Within ωB97M-V//ωB97X-D3(BJ), the gas-phase dissociative electron attachment e⁻ + As(vinyl) → As + C2H3⁻ (remark: not checked against measurements) is found to have a minimum energy thermochemically required for the reaction at 0 K of 2.18 eV.
the gas-phase dissociative ionization e⁻ + SeH(OiPr) → Se(OiPr) + H⁺ + 2 e⁻ was studied in r²SCAN-D4//ωB97X-D3(BJ) (remark: not checked against measurements), where its minimum energy thermochemically required for the reaction at 0 K equals 16.46 eV.
Within r²SCAN-D4//ωB97X-D3(BJ), dissociative electron capture by InH to give In + H⁻ in the gas phase (remark: not checked against measurements) is found to have a minimum energy thermochemically required for the reaction at 0 K of 1.74 eV.
the reaction AsOCl3(g) + e⁻ → AsOCl2(g) + Cl⁻(g) was studied in ωB97M-V//ωB97X-D3(BJ) (remark: not checked against measurements), where its minimum energy thermochemically required for the reaction at 0 K equals -0.77 eV.
the electron-impact fragmentation of RuH2(CO)2 gas into the cation RuH(CO)2⁺ and the atomic anion H⁻ was studied in r²SCAN-D4//ωB97X-D3(BJ) (remark: not checked against measurements), where its minimum energy thermochemically required for the reaction at 0 K equals 9.72 eV.
Within B2GP-PLYP-D3(BJ)//ωB97X-D3(BJ), the gas-phase dissociative ionization e⁻ + MgCl(NHMe) → Mg(NHMe) + Cl⁺ + 2 e⁻ (remark: not checked against measurements) is found to have a minimum energy thermochemically required for the reaction at 0 K of 17.66 eV.
Within r²SCAN-D4//ωB97X-D3(BJ), the gas-phase dissociative electron attachment e⁻ + BCl3(SMe2) → BCl2(SMe2)⁻ (as loosely held pieces) + Cl (remark: not checked against measurements) is found to have a minimum energy thermochemically required for the reaction at 0 K of 3.64 eV.
the gas-phase ion-pair formation e⁻ + LaCl2Br → LaCl2⁺ + Br⁻ + e⁻ was studied in B2GP-PLYP-D3(BJ)//ωB97X-D3(BJ) (remark: not checked against measurements), where its minimum energy thermochemically required for the reaction at 0 K equals 7.38 eV.
dissociative ionization of gaseous TiCl3(OSiH3) to TiCl3⁺ + SiH3O + 2e⁻ by electron impact was studied in r²SCAN-D4//ωB97X-D3(BJ) (remark: not checked against measurements), where its minimum energy thermochemically required for the reaction at 0 K equals 13.50 eV.
Within PBE0-D3(BJ)//ωB97X-D3(BJ), the gas-phase dissociative ionization e⁻ + InMeCl2 → InMeCl + Cl⁺ + 2 e⁻ (remark: not checked against measurements) is found to have a minimum energy thermochemically required for the reaction at 0 K of 16.85 eV.
e + CaCl → Ca+ + Cl- + e (ion-pair production, gas phase) was studied in B2GP-PLYP-D3(BJ)//ωB97X-D3(BJ) (remark: not checked against measurements), where its minimum energy thermochemically required for the reaction at 0 K equals 6.63 eV.
the reaction Co(NH2)(g) + e⁻ → Co⁺(g) + NH2(g) + 2e⁻ was studied in r²SCAN-D4//ωB97X-D3(BJ) (remark: not checked against measurements), where its minimum energy thermochemically required for the reaction at 0 K equals 10.76 eV.
Within ωB97M-V//ωB97X-D3(BJ), electron-impact ion-pair formation from gas-phase W(CO)5(OH2) producing W(CO)5⁻ and H2O⁺ (remark: not checked against measurements) is found to have a minimum energy thermochemically required for the reaction at 0 K of 11.30 eV.
the electron-impact fragmentation of GeH3(SiH3) gas into the cation GeH2(SiH3)⁺ and the atomic anion H⁻ was studied in r²SCAN-D4//ωB97X-D3(BJ) (remark: not checked against measurements), where its minimum energy thermochemically required for the reaction at 0 K equals 10.33 eV.
Within PBE0-D3(BJ)//ωB97X-D3(BJ), the electron-impact fragmentation of WHF gas into the cation WF⁺ and the atomic anion H⁻ (remark: not checked against measurements) is found to have a minimum energy thermochemically required for the reaction at 0 K of 10.49 eV.
the gas-phase ion-pair formation e⁻ + CHBr2 → CBr2⁺ + H⁻ + e⁻ was studied in r²SCAN-D4//ωB97X-D3(BJ) (remark: not checked against measurements), where its minimum energy thermochemically required for the reaction at 0 K equals 11.69 eV.
Within PBE0-D3(BJ)//ωB97X-D3(BJ), the gas-phase dissociative ionization e⁻ + ZnMe(OMe) → ZnMe⁺ + OCH3 + 2 e⁻ (remark: not checked against measurements) is found to have a minimum energy thermochemically required for the reaction at 0 K of 10.80 eV.
Within B2GP-PLYP-D3(BJ)//ωB97X-D3(BJ), the gas-phase ion-pair formation e⁻ + OsO2F → OsO2⁺ + F⁻ + e⁻ (remark: not checked against measurements) is found to have a minimum energy thermochemically required for the reaction at 0 K of 11.47 eV.
Within CCSD(T)//ωB97X-D3(BJ), the gas-phase dissociative ionization e⁻ + EtCOOH → CH2C(O)OH + CH3⁺ + 2 e⁻ (parent molecule: propionic acid) is found to have a minimum energy thermochemically required for the reaction at 0 K of 13.48 eV.
the gas-phase dissociative ionization e⁻ + SiHMe2Cl → SiHMeCl + CH3⁺ + 2 e⁻ was studied in B2GP-PLYP-D3(BJ)//ωB97X-D3(BJ) (remark: not checked against measurements), where its minimum energy thermochemically required for the reaction at 0 K equals 13.62 eV.
Within ωB97M-V//ωB97X-D3(BJ), the gas-phase dissociative electron attachment e⁻ + MnMe(CO)2 → Mn(CO)2⁻ + CH3 (remark: not checked against measurements; a ground state's spin is unsure; spin-contaminated) is found to have a minimum energy thermochemically required for the reaction at 0 K of 1.74 eV.
Within CCSD(T)//ωB97X-D3(BJ), the gas-phase dissociative ionization e⁻ + Si2Me6 → SiMe2(SiMe3)⁺ + CH3 + 2 e⁻ (remark: not checked against measurements) is found to have a minimum energy thermochemically required for the reaction at 0 K of 9.88 eV.
the electron-induced loss of a singly charged chlorine cation from gas-phase ZrClI leaving neutral ZrI and 2 free electrons was studied in B2GP-PLYP-D3(BJ)//ωB97X-D3(BJ) (remark: not checked against measurements; a ground state's spin is unsure), where its minimum energy thermochemically required for the reaction at 0 K equals 18.27 eV.
Within ωB97M-V//ωB97X-D3(BJ), the gas-phase ion-pair formation e⁻ + SnF4(py) → SnF4⁻ + pyridine⁺ + e⁻ (py: pyridine) (remark: not checked against measurements) is found to have a minimum energy thermochemically required for the reaction at 0 K of 7.94 eV.